First-principles data

Formula & Space group & Case & Theory & Remark & Result \\
\hline
L12 TaIr$_{3}$ & - & Mn$_\text{Ir}$, sublattice concentration 1/24 & r²SCAN & doubtful & cell spin magnetic moment 3.097 Bohr magnetons \\
D022 niobium trialuminide & - & Co$_\text{Al}$ (site 2 of 2), sublattice concentration 1/27 & LDA & doubtful & cell spin magnetic moment 1.275 Bohr magnetons \\
americium dioxide & Fm$\bar{3}$m & P$_\text{O}$, sublattice concentration 1/16 & HSE06 & - & cell spin magnetic moment 39 Bohr magnetons; maximum local spin moment 4.931 Bohr magnetons \\
trigonal lanthanum fluoride & - & Se$_\text{F}$ (next to 8 F and 4 La), sublattice concentration 1/18 & PBEsol+D3(BJ) & - & cell spin magnetic moment 1 Bohr magnetons; maximum local spin moment 0.685 Bohr magnetons \\
K$_{2}$Cu$_{3}$Se$_{4}$O$_{12}$ & P$\bar{1}$ & Cl$_\text{O}$ (site 5 of 6), sublattice concentration 1/24 & PBEsol & - & cell spin magnetic moment 5 Bohr magnetons; maximum local spin moment 0.616 Bohr magnetons \\
cubic indium oxide & - & Mn$_\text{In}$ (site 1 of 2), sublattice concentration 1/16 & vdW-DF-cx & - & cell spin magnetic moment 3.926 Bohr magnetons; maximum local spin moment 3.626 Bohr magnetons \\
ScAgP$_{2}$O$_{7}$ & C2 & neutral Cu$_\text{i}$, supercell of 33 atoms & PBEsol & doubtful & cell spin magnetic moment 0.303 Bohr magnetons; maximum local spin moment 0.037 Bohr magnetons \\
silver hexafluorotantalate & P4$_{2}$/mcm & Sn$_\text{Ta}$, sublattice concentration 1/4 & PBEsol & doubtful & cell spin magnetic moment 0.263 Bohr magnetons; maximum local spin moment 0.215 Bohr magnetons \\
Rb$_{2}$SrCaAs$_{2}$ & P$\bar{4}$m2 & neutral v$_\text{Ca}$, supercell of 24 atoms & r²SCAN+rVV10 & - & cell spin magnetic moment 2 Bohr magnetons; maximum local spin moment 0.312 Bohr magnetons \\
H6NC2OCl & P21/m & As substituting for C (next to 3 H), 1 in 8 & r²SCAN+D3(BJ) & - & cell spin magnetic moment 1 Bohr magnetons; maximum local spin moment 0.218 Bohr magnetons \\
CaPbTi$_{2}$O$_{6}$ & P4mm & neutral Ca$_\text{Ti}$ (site 2 of 2), supercell of 40 atoms & BLYP & - & cell spin magnetic moment 0.001 Bohr magnetons; maximum local spin moment 0.000 Bohr magnetons \\
Ca$_{5}$Ga$_{2}$N$_{4}$ & P2$_{1}$/c & Sc$_\text{Ca}$ (site 3 of 3), sublattice concentration 1/20 & HSE06 & doubtful: the run may have ended in a false, metastable or unconverged electronic or spin state & cell spin magnetic moment 1 Bohr magnetons \\
Zn$_{2}$Si$_{2}$P$_{3}$As & C2 & Sn$_\text{As}$, sublattice concentration 1/4 & r²SCAN & doubtful & cell spin magnetic moment 0.108 Bohr magnetons; maximum local spin moment 0.032 Bohr magnetons \\
Sc3In2Ga2N7 & R3m & Si substituting for N (site 3 of 7), 4.76% Si & PBEsol & doubtful & cell spin magnetic moment 0.439 Bohr magnetons; maximum local spin moment 0.086 Bohr magnetons \\
Li$_{4}$Ca$_{3}$Si$_{2}$N$_{6}$ & C2/m & neutral v$_\text{Li}$, supercell of 30 atoms & PBEsol & doubtful & cell spin magnetic moment 0.399 Bohr magnetons; maximum local spin moment 0.038 Bohr magnetons \\
Mg$_{3}$Nb$_{6}$O$_{11}$ & P$\bar{3}$m1 & W$_\text{Mg}$ (6-fold site), sublattice concentration 1/6 & r²SCAN+rVV10 & - & cell spin magnetic moment 2.001 Bohr magnetons; maximum local spin moment 1.044 Bohr magnetons \\